Calculated properties

Al3ZnLa3Si2 in #189 / HISS / calculated E_gap 0.00 eV
CuRh8(1 1 0) surface in #139, 5.6 Å thick / DFT (r2SCAN) / mean nearest-neighbor separation 2.598 Å / geometric slab thickness excluding atomic radii 3.611 Å / minimum distance between any two atoms 2.593 Å
UCaO4 in R-3m / optB86b-vdW+U / calculated width of the largest electronic gap close to EF 3.047 eV / calculated HOMO-LUMO energy gap ΔEHL 3.047 eV
Al6Ga2Co in #189 / DFT (PBEsol) / calculated E_gap 0.00 eV
ZnCd3Se3Te(0 1 0) surface in #8, 4.3 Å thick / DFT (r2SCAN) / E_surf 0.25 J/m2
Co4Ni5 in I4/mmm, (100) surface, 7.4 Å film / DFT (r2SCAN) / E_surf 2.56 J/m2
Zn2SiGeP3Sb in P1 / DFT (PBEsol) / compression modulus 77 GPa
Pd2YSi2, slab model of the (100) surface, thickness ≈ 8 Å, Ni substituted for the outermost Pd / hybrid DFT (HSE06) / work function φ 4.13 eV
Nb3ZrMg4N8 in #166, neutral magnesium vacancy defect (Vac_Mg) (site 1 of 2), 32-atom cell, μi = μi(pure element) / optPBE-vdW / defect formation energy 2.87 eV
TiCo6Al5 in Cmmm, neutral Al vacancy (site 2 of 3), 36-atom cell, from the pure elements / DFT (r2SCAN) / defect formation energy 3.14 eV
InScN2 in #47, neutral nitrogen vacancy defect (Vac_N) (next to 6 Sc), 24 atoms per supercell / hybrid DFT (HSE06) / calculated width of the largest electronic gap close to EF 1.213 eV / calculated HOMO-LUMO energy gap ΔEHL 0.000 eV
AuRb4ICl2 in #10, neutral iodine vacancy defect (Vac_I), 32 atoms per supercell / DFT (r2SCAN) / cell spin magnetic moment 1 μ_B / largest single-site spin moment (m_max) 0.018 μ_B
cinnabar (HgS) in P3221, Si substituting for Hg, 1 in 12 / hybrid DFT (HSE06) (remark: doubtful) / calculated width of the largest electronic gap close to EF 0.715 eV [measured: undoped HgS (cinnabar (alpha), P3121): band gap = 2.1 eV (direct)]
AgPt3La2Ge4 in #21, antimony at the germanium position (Sb_Ge) (site 3 of 3), 1/12 substitution / SOGGA / DOS near EF (about ±0.4 eV) 0.439 states/eV per atom
AuAsS4 in #2, neutral gold vacancy defect (Vac_Au) (site 1 of 2), 36 atoms per supercell / rVV10 / cell spin magnetic moment 1 μ_B / largest single-site spin moment (m_max) 0.201 μ_B
Ti5NbC6 in #164, neutral carbon vacancy defect (Vac_C) (site 2 of 3), 48 atoms per supercell / hybrid DFT (HSE06) / DOS near EF (about ±0.4 eV) 0.183 states/eV per atom